DFT results

Within r2SCAN on HSE06 geometries, C on O's site next to Ge on Si's site in alpha-quartz SiO2 (P3221) (charge -1, spin 1/2, about C1 symmetry, nucleus: O with 2 Si at 1.59 to 1.63 Å, 2.76 Å from the atom with the most spin) is found to have a ¹⁷O quadrupolar coupling constant CQ of -4.90 MHz and an atomic spin population (Voronoi partitioning) of 0.008 electrons.

Within r2SCAN on HSE06 geometries, Fe at an interstitial site in monoclinic HfO2 (P21/c) (charge +1, spin 3/2, about Ci symmetry, nucleus: O with 1 Fe at 2.04 Å and 3 Hf at 2.12 to 2.16 Å, 2.04 Å from the atom with the most spin, mean of 2 alike) is found to have a ¹⁷O quadrupolar coupling constant CQ of 1.63 MHz and an atomic spin population (Voronoi partitioning) of 0.047 electrons.